DFT results

r2SCAN+rVV10 gives a rhombohedral MgTiO3(10-14)/tetragonal CuGaS2(110) junction a work of separation of 0.899 J/m², a shortest distance across of 1.90 Å and an interface dipole of -0.825 eV.
r2SCAN+rVV10 gives a cubic TiW(110) [bcc (110)]/tetragonal BaSrTi2O6(100) [perovskite (110)] junction (remark: this method failed a lab check: work of separation) a work of separation of 2.37 J/m².
r2SCAN+rVV10 gives Fm-3m Au(111) on R-3c Ti2O3(0001) a shortest distance across of 2.79 Å.
r2SCAN+rVV10 gives Pbam Ru5Si3(100) on R-3c Al2O3(0001) (remark: this method failed a lab check: work of separation) a work of separation of 1.95 J/m².
r2SCAN+rVV10 gives Fm-3m Ir(100) on I4/mcm Mo2B(001) a work of separation of 7.05 J/m², a shortest distance across of 2.60 Å and a contact potential of 0.760 eV.
r2SCAN+rVV10 gives a cubic CoSi2(110)/tetragonal AgGaSe2(101) junction (remark: this method failed a lab check: work of separation) a work of separation of 1.29 J/m².
r2SCAN+rVV10 gives a fcc Th(111)/rock-salt ThSe(100) junction a work of separation of 1.60 J/m², a shortest distance across of 3.12 Å and a contact potential of 0.868 eV.
r2SCAN+rVV10 gives a cubic TiN(100)/cubic LaAlO3(110) junction a shortest distance across of 2.00 Å and an interface dipole of -0.156 eV.
r2SCAN with HSE06 band edges gives ZrN on AlSb(110) (remark: this method failed a lab check: a barrier's change between two contacts on one III–V crystal; this method failed a lab check: a barrier's change between two nitrides or other such compounds on Si or Ge) an electron barrier of 0.767 eV and a hole barrier of 0.804 eV.
r2SCAN+rVV10 predicts that a cubic YH2(111)/fcc Cu(111) junction, lattice match 2 has a work of separation of 2.02 J/m², a shortest distance across of 1.79 Å and a contact potential of -1.99 eV.
r2SCAN+rVV10 predicts that PtSeS on WTeS has a binding energy of 16.2 meV/Å², a spacing of 3.31 Å and an interface dipole of 0.0321 eV.
r2SCAN+rVV10 with HSE06 band edges gives the cubic Cu3TaSe4(110)/cubic MgAl2O4(110) heterojunction a valence offset (film less substrate) of 3.58 eV and a conduction offset (film less substrate) of -1.30 eV.